First-principles data

W3Se4Te2 in P-3m1
functional: r2SCAN+rVV10
remark: without LO-TO splitting
highest zone-center phonon frequency: 269 cm⁻¹

YRhC2 in Amm2
functional: PBEsol
elastic Debye temperature: 478.2 K